Calculated properties

crystal; space group; system; functional; remark; result
NaO7P2Sc; C2; -; HSE06+BSE; -; "binding energy Eb of the lowest-energy direct exciton 1.535 eV; EX (lowest bright state) 5.554 eV; n at 589 nm including e–h interaction 1.759"
OTi; Pm; nitrogen incorporated on the oxygen sublattice (NO) (site 1 of 9), 1-in-18 replacement; HSE06 hybrid DFT; doubtful: it includes the strain energy of another functional's geometry; ΔE_sub 1.70 eV
GaIn4Mg2; P1; silicon incorporated on the indium sublattice (SiIn) (site 8 of 8), 1-in-16 replacement; r²SCAN+rVV10; doubtful: it includes the strain energy of another functional's geometry; ΔE_sub 0.85 eV
N4TiW3(100) surface; Imm2; 4.3 Å slab; SevenNet-0 (machine-learned potential); -; E_surf 1.63 J m-2